First-principles data

hybrid DFT (HSE06) gives interstitial H near the interface of Si₃N₄ on the polar faces of Al₀.₂₅Ga₀.₇₅N (3.6 Å into the Al0.25Ga0.75N from interface 1, the metal face, (0001), of Al0.25Ga0.75N against Si3N4, bonded to 1 N at charge +1, bonded to 1 Al + 2 Ga at charge -1, Fermi level at the VBM of Al0.25Ga0.75N, against H2 molecules) (remark: one site in one model; not checked against measurements) a formation energy (q = +1) of -0.96 eV. PBEsol on HSE06 geometries predicts that a zinc substitutional on silicon (Zn(Si)) in beta-silicon nitride (charge -1, spin 1/2, about Cs symmetry, nucleus: Si with 4 N at 1.73 to 1.74 Å, 3.33 Å from the atom with the most spin, mean of 2 alike) has a spin-up minus spin-down electron count in the atom's Voronoi cell of 0.001 electrons. RPBE-D3//r2SCAN+rVV10 predicts that SiHMe3 adsorbed on bare α-Al2O3(0001) (coverage 0.73 per nm², intact) (remark: not checked against measurements; at best metastable, as a reacted form is lower in r2SCAN+rVV10) has an E_ads (negative for stable adsorption) of -0.96 eV. r2SCAN-D4//ωB97X-D3(BJ) gives the IrCl₃ + F⁺ + 2e⁻ channel in the electron ionization of gas-phase IrFCl₃ (remark: not checked against measurements) a 0 K thermochemical threshold energy of 21.10 eV.